Calculated properties

Compound & System & Functional & Remark & Result \\
\hline
W_5 cluster on the clean GaN(10-10) surface & lowest-energy structure found, unreacted with the surface & r2SCAN+rVV10 & this method missed its lab check; the intact adatom is only metastable; a larger cell may hold a lower, longer shape; rests on an intact structure that is metastable against reacting with the surface; the program warned about an electronic state & E$_b$/n relative to isolated adatoms (positive = attractive) 1.45 eV; energy to remove one atom from the cluster as an isolated adatom 2.07 eV \\
Sb_n (n = 2) on O-precovered Mo(110) (½ ML O in threefold hollows, 2×1 periodicity) & most stable structure found, including reactions with the surface & PBEsol & the same calculation in r2SCAN+rVV10 missed its lab check; it reacts with the surface, and a lower structure may well be missing & E$_b$/n relative to isolated adatoms (positive = attractive) 0.29 eV; mean adsorption energy per atom relative to free atoms (positive = exothermic) 3.89 eV \\
Al_3 cluster on the clean TaC(100) surface & lowest-energy structure found, unreacted with the surface & PBEsol & the same calculation in r2SCAN+rVV10 missed its lab check & E$_b$/n relative to isolated adatoms (positive = attractive) 0.28 eV; energy to remove one atom from the cluster as an isolated adatom 0.31 eV; per-atom energy with the bulk metal as zero 0.15 eV; mean adsorption energy per atom relative to free atoms (positive = exothermic) 3.66 eV \\
a 2-atom In cluster on Si(111), with one CH3 on each top Si atom & lowest form found, unreacted with the surface & r2SCAN+rVV10 & this method missed its lab check & E$_b$/n relative to isolated adatoms (positive = attractive) 0.66 eV; energy to remove one atom from the cluster as an isolated adatom 1.32 eV; mean adsorption energy per atom relative to free atoms (positive = exothermic) 0.94 eV \\
Ta_2/SiO$_2$(101) (α-cristobalite, 2.4 OSiMe3 nm⁻², 2.4 OH nm⁻²) & lowest-energy structure found, unreacted with the surface & HSE06+D3(BJ)//r2SCAN+rVV10 & the same calculation in r2SCAN+rVV10 missed its lab check; an atom lies within the surface; may include a change of the surface itself; rests on an intact structure that is metastable against reacting with the surface; the flat form isn't level & E$_b$/n relative to isolated adatoms (positive = attractive) 2.09 eV; energy to remove one atom from the cluster as an isolated adatom 4.17 eV \\
a 5-atom Fe cluster on bare AlN(10-10) & lowest form found, unreacted with the surface & r2SCAN+rVV10 & this method missed its lab check & E$_b$/n relative to isolated adatoms (positive = attractive) 0.82 eV; energy to remove one atom from the cluster as an isolated adatom 1.35 eV; per-atom energy with the bulk metal as zero 1.34 eV; mean adsorption energy per atom relative to free atoms (positive = exothermic) 3.55 eV; energy to split into supported clusters of 3 and 2 atoms 1.70 eV \\
2-atom Mg cluster on the Rh(111) surface & lowest-energy structure found, unreacted with the surface & PBEsol & the same calculation in r2SCAN+rVV10 missed its lab check & E$_b$/n relative to isolated adatoms (positive = attractive) -0.05 eV; energy to remove one atom from the cluster as an isolated adatom -0.10 eV; per-atom energy with the bulk metal as zero -0.97 eV; mean adsorption energy per atom relative to free atoms (positive = exothermic) 2.69 eV \\
2-atom Re cluster on the Pt(111) surface & lowest-energy structure found, unreacted with the surface & RPBE & the same calculation in r2SCAN+rVV10 missed its lab check & E$_b$/n relative to isolated adatoms (positive = attractive) 0.42 eV; energy to remove one atom from the cluster as an isolated adatom 0.84 eV; per-atom energy with the bulk metal as zero 2.10 eV; mean adsorption energy per atom relative to free atoms (positive = exothermic) 4.94 eV \\
Bi_4 cluster on the clean NiAl(110) surface & lowest-energy structure found, unreacted with the surface & r2SCAN+rVV10 & this method missed its lab check & E$_b$/n relative to isolated adatoms (positive = attractive) 0.17 eV; energy to remove one atom from the cluster as an isolated adatom 0.35 eV; mean adsorption energy per atom relative to free atoms (positive = exothermic) 3.52 eV; energy to split into supported clusters of 2 and 2 atoms 0.26 eV \\
a 6-atom Pt cluster on bare rutile TiO2(110) & lowest form found, unreacted with the surface & rev-vdW-DF2 & the same calculation in r2SCAN+rVV10 missed its lab check; depends on the slab's thickness & E$_b$/n relative to isolated adatoms (positive = attractive) 1.71 eV; energy to remove one atom from the cluster as an isolated adatom 2.17 eV; per-atom energy with the bulk metal as zero 1.67 eV; energy to split into supported clusters of 4 and 2 atoms 3.03 eV; energy to split into supported clusters of 3 and 3 atoms 2.55 eV \\
Rh_3 cluster on the clean RuAl(110) surface & lowest-energy structure found, unreacted with the surface & r2SCAN+rVV10 & this method missed its lab check; the program warned about an electronic state; the slab's magnetism may be an artefact & E$_b$/n relative to isolated adatoms (positive = attractive) 0.25 eV; energy to remove one atom from the cluster as an isolated adatom 0.58 eV \\
a 4-atom In cluster on monolayer 1T-HfS2 & lowest form found, unreacted with the surface & PBEsol & the same calculation in r2SCAN+rVV10 missed its lab check; a larger cell may hold a lower, longer shape & E$_b$/n relative to isolated adatoms (positive = attractive) -0.16 eV; energy to remove one atom from the cluster as an isolated adatom -0.26 eV; mean adsorption energy per atom relative to free atoms (positive = exothermic) 2.35 eV; energy to split into supported clusters of 2 and 2 atoms -0.28 eV \\
a 3-atom W cluster on bare monoclinic ZrO2(-111) & lowest form found, unreacted with the surface & PBEsol & the same calculation in r2SCAN+rVV10 missed its lab check; rests on an intact structure that is metastable against reacting with the surface & E$_b$/n relative to isolated adatoms (positive = attractive) 2.16 eV; energy to remove one atom from the cluster as an isolated adatom 3.56 eV; per-atom energy with the bulk metal as zero 3.59 eV; mean adsorption energy per atom relative to free atoms (positive = exothermic) 5.56 eV \\
4-atom Zn cluster on the Cu(111) surface & lowest-energy structure found, unreacted with the surface & RPBE & the same calculation in r2SCAN+rVV10 missed its lab check; a larger cell may hold a lower, longer shape & E$_b$/n relative to isolated adatoms (positive = attractive) -0.01 eV; energy to remove one atom from the cluster as an isolated adatom -0.10 eV; per-atom energy with the bulk metal as zero 0.03 eV; mean adsorption energy per atom relative to free atoms (positive = exothermic) 0.71 eV; energy to split into supported clusters of 2 and 2 atoms 0.10 eV \\
2-atom Mg cluster on the Co(0001) surface & lowest-energy structure found, unreacted with the surface & RPBE & the same calculation in r2SCAN+rVV10 missed its lab check & E$_b$/n relative to isolated adatoms (positive = attractive) 0.00 eV; energy to remove one atom from the cluster as an isolated adatom 0.01 eV; per-atom energy with the bulk metal as zero -0.24 eV; mean adsorption energy per atom relative to free atoms (positive = exothermic) 1.58 eV \\
cluster of 5 Re atoms on the clean W termination of WC(0001) & lowest-energy structure found, unreacted with the surface & r2SCAN+rVV10 & this method missed its lab check & E$_b$/n relative to isolated adatoms (positive = attractive) 0.45 eV; energy to remove one atom from the cluster as an isolated adatom 0.67 eV; per-atom energy with the bulk metal as zero 1.24 eV; mean adsorption energy per atom relative to free atoms (positive = exothermic) 6.72 eV; energy to split into supported clusters of 3 and 2 atoms 1.68 eV \\
Ti_2 on bare Ge(100)-p(2×2) featuring buckled surface dimers, no passivation & most stable structure found, including reactions with the surface & rev-vdW-DF2 & the same calculation in r2SCAN+rVV10 missed its lab check; an atom lies within the surface; includes the cost of raising sunken adatoms to the surface; it reacts with the surface, and a lower structure may well be missing & E$_b$/n relative to isolated adatoms (positive = attractive) -0.32 eV \\
cluster of 6 rhenium atoms on a bare (10-10)-oriented wurtzite ZnO substrate & lowest-energy structure found, unreacted with the surface & HSE06+D3(BJ)//r2SCAN+rVV10 & the same calculation in r2SCAN+rVV10 missed its lab check; a larger cell may hold a lower, longer shape; rests on an intact structure that is metastable against reacting with the surface & E$_b$/n relative to isolated adatoms (positive = attractive) 2.60 eV; mean adsorption energy per atom relative to free atoms (positive = exothermic) 4.57 eV; energy to split into supported clusters of 4 and 2 atoms 3.51 eV \\
ruthenium cluster (n = 5) on a monolayer MoTe$_2$ support & lowest-energy structure found, unreacted with the surface & PBEsol & the same calculation in r2SCAN+rVV10 missed its lab check; an atom lies within the surface; includes the cost of raising sunken adatoms to the surface; rests on an intact structure that is metastable against reacting with the surface & E$_b$/n relative to isolated adatoms (positive = attractive) -0.10 eV; energy to remove one atom from the cluster as an isolated adatom 0.14 eV \\
zinc cluster of 6 atoms on Ru(0001) precovered with a complete H layer in fcc threefold hollows & lowest-energy structure found, unreacted with the surface & PBEsol & the same calculation in r2SCAN+rVV10 missed its lab check; a larger cell may hold a lower, longer shape; rests on an intact structure that is metastable against reacting with the surface & E$_b$/n relative to isolated adatoms (positive = attractive) 0.54 eV; energy to remove one atom from the cluster as an isolated adatom 0.68 eV; per-atom energy with the bulk metal as zero 0.36 eV; mean adsorption energy per atom relative to free atoms (positive = exothermic) 1.22 eV; energy to split into supported clusters of 3 and 3 atoms 0.51 eV \\
2-atom Bi nanocluster on a single-layer 1T-SnS$_2$ nanosheet & lowest-energy structure found, unreacted with the surface & r2SCAN+rVV10 & this method missed its lab check; the intact adatom is only metastable & E$_b$/n relative to isolated adatoms (positive = attractive) 0.70 eV; energy to remove one atom from the cluster as an isolated adatom 1.40 eV \\
a 2-atom Mn cluster on TiN(111), with a full layer of O in the places of the next N & lowest form found, unreacted with the surface & PBEsol & the same calculation in r2SCAN+rVV10 missed its lab check; an idealized termination & E$_b$/n relative to isolated adatoms (positive = attractive) -0.26 eV; energy to remove one atom from the cluster as an isolated adatom -0.52 eV; mean adsorption energy per atom relative to free atoms (positive = exothermic) 2.76 eV \\
6-atom Nb nanocluster on a single-layer 1T-PtSe$_2$ nanosheet & lowest-energy structure found, unreacted with the surface & HSE06+D3(BJ)//r2SCAN+rVV10 & the same calculation in r2SCAN+rVV10 missed its lab check; an atom lies within the surface; includes the cost of undoing the adatoms' reaction with the surface; a much lower form may have been missed; a larger cell may hold a lower, longer shape; includes a reaction with the surface; rests on an intact structure that is metastable against reacting with the surface; the program warned about an electronic state; the flat form isn't level & E$_b$/n relative to isolated adatoms (positive = attractive) -1.38 eV \\
Sn2 cluster on freestanding monolayer MoS$_2$ with one in 16 top S atoms missing & lowest-energy structure found, unreacted with the surface & rev-vdW-DF2 & the same calculation in r2SCAN+rVV10 missed its lab check; each separated part has a vacancy of its own; the flat form isn't level & E$_b$/n relative to isolated adatoms (positive = attractive) -0.28 eV; energy to remove one atom from the cluster as an isolated adatom -0.56 eV \\
cluster of 4 Ti atoms on the clean β-Mo$_2$N(001) surface & lowest-energy structure found, unreacted with the surface & r2SCAN+rVV10 & this method missed its lab check; rests on an intact structure that is metastable against reacting with the surface; the slab's magnetism may be an artefact & E$_b$/n relative to isolated adatoms (positive = attractive) 0.56 eV; energy to remove one atom from the cluster as an isolated adatom 1.05 eV \\
Sn_n (n = 6) on O-precovered W(110) (½ ML O in threefold hollows, 2×1 periodicity) & lowest-energy structure found, unreacted with the surface & RPBE & the same calculation in r2SCAN+rVV10 missed its lab check; the flat form isn't level & E$_b$/n relative to isolated adatoms (positive = attractive) -0.10 eV; energy to remove one atom from the cluster as an isolated adatom -0.06 eV; mean adsorption energy per atom relative to free atoms (positive = exothermic) 2.72 eV; energy to split into supported clusters of 3 and 3 atoms -0.41 eV \\
supported Zn_5 cluster on the θ-TaN(0001) surface with a complete NH layer in the next N positions & lowest-energy structure found, unreacted with the surface & RPBE & the same calculation in r2SCAN+rVV10 missed its lab check; a larger cell may hold a lower, longer shape; an idealized termination & E$_b$/n relative to isolated adatoms (positive = attractive) 0.06 eV; energy to remove one atom from the cluster as an isolated adatom -0.17 eV; per-atom energy with the bulk metal as zero 0.68 eV; mean adsorption energy per atom relative to free atoms (positive = exothermic) 0.06 eV \\
a 2-atom Ta cluster on bare NiSi(010), in the setting Pnma, whose b is the shortest axis & lowest form found, including any reaction with the surface & RPBE & the same calculation in r2SCAN+rVV10 missed its lab check; may include a change of the surface itself; it reacts with the surface, and a lower structure may well be missing; the thin slab distorts; the surface is metastable, as it has a lower form & E$_b$/n relative to isolated adatoms (positive = attractive) 0.37 eV; per-atom energy with the bulk metal as zero 0.14 eV \\
a 6-atom Nb cluster on hydroxylated monoclinic HfO2(-111), with 2.3 terminal OH and 2.3 bridging OH per nm² & lowest form found, unreacted with the surface & HSE06+D3(BJ)//r2SCAN+rVV10 & the same calculation in r2SCAN+rVV10 missed its lab check; rests on an intact structure that is metastable against reacting with the surface; the program warned about an electronic state & E$_b$/n relative to isolated adatoms (positive = attractive) 1.84 eV; mean adsorption energy per atom relative to free atoms (positive = exothermic) 4.64 eV; energy to split into supported clusters of 4 and 2 atoms 2.78 eV \\
Sb_2 cluster on the clean GaAs(110) surface & lowest-energy structure found, unreacted with the surface & rev-vdW-DF2 & the same calculation in r2SCAN+rVV10 missed its lab check & E$_b$/n relative to isolated adatoms (positive = attractive) 0.39 eV; energy to remove one atom from the cluster as an isolated adatom 0.79 eV; mean adsorption energy per atom relative to free atoms (positive = exothermic) 2.49 eV \\
6-atom Nb cluster on the Ag(111) surface & lowest-energy structure found, unreacted with the surface & r2SCAN+rVV10 & this method missed its lab check & E$_b$/n relative to isolated adatoms (positive = attractive) 2.29 eV; energy to remove one atom from the cluster as an isolated adatom 2.72 eV; per-atom energy with the bulk metal as zero 1.91 eV; mean adsorption energy per atom relative to free atoms (positive = exothermic) 4.85 eV; energy to split into supported clusters of 4 and 2 atoms 2.38 eV; energy to split into supported clusters of 3 and 3 atoms 2.84 eV \\
Ni_4 cluster on the clean TiC(100) surface & lowest-energy structure found, unreacted with the surface & r2SCAN+rVV10 & this method missed its lab check & E$_b$/n relative to isolated adatoms (positive = attractive) 0.69 eV; energy to remove one atom from the cluster as an isolated adatom 1.39 eV; per-atom energy with the bulk metal as zero 0.90 eV; mean adsorption energy per atom relative to free atoms (positive = exothermic) 3.95 eV; energy to split into supported clusters of 2 and 2 atoms 1.53 eV \\